Calculated properties

Ga$_2$O$_3$ in the amorphous state, O atom (bonded to 3 Ga; 3.98 Å from the defect) at an O vacancy (charge +2; the missing O was bonded to 3 Ga; nearest metals Ga at 2.2 Å, Ga at 2.3 Å, Ga at 2.7 Å, Ga at 3.3 Å and Ga at 3.8 Å) by r²SCAN (remark: not checked against measurements; a learned potential made the glass; without the cell's charged background, about 0.2 eV higher per unit of positive charge; with the core hole its sign may differ) => initial-state O 1s core-level shift (CLS) from the mean O binding energy in the defect-free film -0.22 eV, O 1s BE shift (initial state only, same atom, defective minus pristine) 0.14 eV
clean Ru(0001) surface, band of the umbrella of CH3 bonded to three Ru (one mode per cell) at the reacting site before the step Me* + H* → CH4 (earlier: CH4 dissociates at a bond to H), 1.0 nm² cell by r²SCAN+rVV10 (remark: such values missed their lab check in r2SCAN+rVV10) => harmonic frequency 1204 1/cm, harmonic freq. (deuterated, H → D) 903 1/cm
hexagonal dipalladium silicide (Pd$_2$Si) (#189), N at an interstitial site, most stable site, N next to 2 Si, N taken from NH3 with release of H2 by r²SCAN (remark: not checked against measurements) => heat of solution without zero-point correction 2.94 eV, dissolution energy including zero-point vibrational energy 2.49 eV
rutile germanium oxide (#136), F substituting for O by DD-RSH-CAM (remark: a further charge may be stable; this method missed its lab check) => most positive stable charge 1 e, lowest stable charge state 0.00 e
carbon-bridged OSG (SiCOH) with bridging CH$_2$:O = 1:3 (model Si$_{32}$C$_{16}$O$_{48}$H$_{32}$), one triplet O2 molecule, at one cell's bottleneck, centred 1.78 Å from the nearest atom of the undisturbed glass, closest contact O to H 2.22 Å by r²SCAN+rVV10 (remark: not checked against measurements; the glass is a bond-switching model; the search can miss sites where the gas takes an electron or reacts) => E$_a$ for permeation (highest transition state on the easiest route through the glass vs. the free gas) 0.03 eV, diffusion activation energy E$_D$ (maximum along the most favourable pathway through the glass, measured from the most stable site) 0.28 eV, ZPVE contribution to the permeation energy barrier 0.03 eV
amorphous In-Ga-Zn-O (In:Ga:Zn = 3:1:2), O atom (bonded to 2 In and 2 Zn; 3.08 Å from the defect) at an O vacancy holding one H (charge +1; as H on metal; the missing O was bonded to 1 In, 1 Ga and 2 Zn; nearest metals Zn at 2.0 Å, Zn at 2.0 Å, In at 2.5 Å, Ga at 2.9 Å and Ga at 3.2 Å) by r²SCAN (remark: such values missed their lab check; a learned potential made the glass; the sign means little, as η is near 1) => ¹⁷O quadrupole coupling constant (C_Q) -1.45 MHz, η$_Q$ 0.95
Ir(EtCp)(CO)2 adsorbed on Ir(111) by rev-vdW-DF2 => shortest iridium-iridium bond from adsorbate to surface 2.57 Å, shortest adsorbate-to-substrate C–Ir bond distance 1.97 Å, largest C-C bond length inside the adsorbate 1.52 Å, length of the longest Ir-C bond within the adsorbed species 2.15 Å, length of the longest C-O bond within the adsorbed species 1.18 Å
zinc-blende indium(III) phosphide, Mg at an interstitial site, charge +2, no free-carrier scattering by r²SCAN + T-matrix and Boltzmann transport (remark: this method missed its lab check on dopants that give free carriers; the defect's scattering is probably a little low) => κ$_{ph}$ (T = 300 K, n$_{def}$ = 1 × 10¹⁷ cm⁻³) 64.1 W m-1 K-1, 300 K lattice thermal conductivity at a defect density of 1E18 cm-3 63.0 W m-1 K-1, k$_L$ (300 K, defect conc. 1e19 cm⁻³) 54.5 W m-1 K-1, lattice thermal conductivity κ$_L$ (300 K, 1e20 defects/cm³) 30.6 W m-1 K-1, phonon heat conductivity for 1 × 10²¹ defects per cubic centimeter at 300 K 14.3 W m-1 K-1
amorphous indium zinc oxide with an atomic In:Zn ratio of 1:5, Zn atom (bonded to 4 O and 1 H; to 4 O without the defect; 1.90 Å from the defect) at interstitial H (charge -1; as H on metal; nearest metals Zn at 1.6 Å, Zn at 1.9 Å, Zn at 2.4 Å, Zn at 2.4 Å and Zn at 2.9 Å) by r²SCAN (remark: not checked against measurements; a learned potential made the glass; usually not the lowest form at this charge; without the cell's charged background, about 0.2 eV higher per unit of positive charge; with the core hole its sign may differ) => initial-state Zn 1s core-level shift (CLS) from the mean Zn binding energy in the defect-free film 0.15 eV, Zn 1s BE shift (initial state only, same atom, defective minus pristine) 0.43 eV
OH-terminated amorphous Al$_2$O$_3$ (7.2 OH nm⁻²), reaction O-H* + MoCl5 → O-MoCl4* + HCl at a full inhibitor layer of hexanethiol (bound by HexSH + OH* → C6H13S* + H2O; 4.5 per nm²), 1.11 nm² cell, gas at 10 Pa by transition-state theory on HSE06-D3(BJ)//r²SCAN+rVV10 (remark: not checked against measurements; from a constrained structure, not a true saddle; its electronic state is in doubt; one patch of a glass that a learned potential made; the slab has a lower form; with estimated vibrations) => log10 of the net rate per site in s⁻¹ at 250 °C, for this reaction in the absence of competing ones -18.2, log10 of the net rate per site in s⁻¹ at 400 °C, for this reaction in the absence of competing ones -14.7, log10 of the net rate per site in s⁻¹ at 550 °C, for this reaction in the absence of competing ones -12.4
tetragonal Al$_2$Pd$_5$Y (#139), r2SCAN structure by HSE06 + Boltzmann transport with a constant mean free path (remark: the same calculation in r2SCAN missed its lab check; the mean Hall coefficient's sign depends on the scattering that is assumed; so anisotropic that a polycrystal's value can lie far from the mean) => ordinary R$_H$ (B ∥ a, B → 0, 295 K) -0.181 ×10⁻¹⁰ m³/C, initial slope dρ_H/dB of the ordinary Hall resistivity at 295 K for B ∥ c (negative if electron-like) 2.22 ×10⁻¹⁰ m³/C, low-field ordinary Hall constant at 295 K, averaged over field directions (positive if hole-like) 0.620 ×10⁻¹⁰ m³/C
an extra Ga atom in organosilicate glass (SiCOH) with one methyl group to three Si, Fermi level at mid-gap by HSE06 on r²SCAN geometries (remark: not checked against measurements; the glass is a bond-switching model) => most stable charge state 1 e